With LAK on r²SCAN geometries, we obtain for an O atom (bonded to 1 In, 1 Ga and 1 Zn; 2.82 Å from the defect) at an O vacancy holding one H (charge -1; as H on metal; the missing O was bonded to 2 Ga and 1 Zn; nearest metals Zn at 1.5 Å, Ga at 1.7 Å, Ga at 2.1 Å, In at 3.3 Å and In at 3.8 Å) in low-density a-InGaZnO4 model with ρ = 5.24 g·cm⁻³ (remark: such values missed their lab check; a learned potential made the glass; metals trap two of the electrons, and in HSE06 such forms are almost never as stable as charge +1) a ¹⁷O quadrupolar coupling constant C_Q of 5.13 MHz.
Calculations on an O atom (bonded to 1 In, 1 Ga and 1 Zn; 2.94 Å from the defect) at an O vacancy holding one H (charge -1; as H on metal; the missing O was bonded to 3 Ga; nearest metals Ga at 1.4 Å, In at 2.1 Å, Zn at 2.4 Å, Ga at 3.3 Å and Ga at 3.4 Å) in In-Ga-Zn oxide (amorphous, 1:3:2 metal atomic ratio) with HSE06 on r²SCAN geometries (remark: such values missed their lab check; a learned potential made the glass; metals trap two of the electrons, and in HSE06 such forms are almost never as stable as charge +1) yield a ¹⁷O quadrupolar coupling constant C_Q of 5.33 MHz.
Calculations on an O atom (bonded to 1 In, 1 Ga and 1 Zn at 1.84 to 2.05 Å) in In-Ga-Zn oxide (amorphous, 2:1:1 metal atomic ratio) (defect-free, quenched sample 3) with r²SCAN (remark: such values missed their lab check; a learned potential made the glass) yield a ¹⁷O quadrupolar coupling constant C_Q of 4.45 MHz and a quadrupole asymmetry parameter η of 0.29.
Calculations on an O atom (bonded to 3 Ga; 2.90 Å from the defect) at an O vacancy (charge 0; the missing O was bonded to 1 In and 2 Ga; nearest metals Ga at 1.7 Å, Ga at 1.7 Å, In at 2.5 Å, In at 2.9 Å and Ga at 3.2 Å) in amorphous indium-gallium oxide (1:1 In:Ga) with HSE06 on r²SCAN geometries (remark: such values missed their lab check; a learned potential made the glass) yield a ¹⁷O quadrupolar coupling constant C_Q of 6.02 MHz.
Calculations on an O atom (bonded to 2 In and 2 Zn; 3.43 Å from the defect) at an O vacancy holding one H (charge -1; as H on metal; the missing O was bonded to 3 In and 1 Ga; nearest metals Ga at 1.6 Å, In at 2.2 Å, In at 2.4 Å, In at 2.5 Å and Ga at 3.4 Å) in In-Ga-Zn oxide (amorphous, 2:1:2 metal atomic ratio) with HSE06 on r²SCAN geometries (remark: such values missed their lab check; a learned potential made the glass; the structure isn't a minimum in HSE06; it may ionize in a larger cell; metals trap two of the electrons, and in HSE06 such forms are almost never as stable as charge +1) yield a ¹⁷O quadrupolar coupling constant C_Q of 2.51 MHz.
With r²SCAN, we obtain for an O atom (bonded to 2 In and 1 Ga at 1.82 to 2.19 Å) in amorphous In-Ga oxide (In:Ga = 3:1) (defect-free, quenched sample 3) (remark: such values missed their lab check; a learned potential made the glass) a ¹⁷O quadrupolar coupling constant C_Q of 5.02 MHz and a quadrupole asymmetry parameter η of 0.23.
Calculations on an O atom (of a hydroxyl; neighbours Zn at 2.00 Å (which has 4 O), Zn at 2.07 Å (4 O), In at 2.22 Å (5 O); H at 0.983 Å; 0.98 Å from the defect) at an O vacancy holding two H (charge +2; as one H on metal and a hydroxyl; the missing O was bonded to 1 In and 3 Zn; nearest metals Zn at 1.9 Å, Zn at 2.2 Å, In at 2.3 Å, Zn at 2.8 Å and Zn at 3.1 Å) in amorphous indium-zinc oxide (1:5 In:Zn) with HSE06 on r²SCAN geometries (remark: such values missed their lab check; a learned potential made the glass) yield a ¹⁷O quadrupolar coupling constant C_Q of -4.70 MHz and a quadrupole asymmetry parameter η of 0.49.
Calculations on an O atom (bonded to 1 In and 2 Ga at 1.84 to 2.15 Å) in In-Ga-Zn oxide (amorphous, 2:2:1 metal atomic ratio) (defect-free, quenched sample 1) with HSE06 on r²SCAN geometries (remark: such values missed their lab check; a learned potential made the glass) yield a ¹⁷O quadrupolar coupling constant C_Q of 6.70 MHz.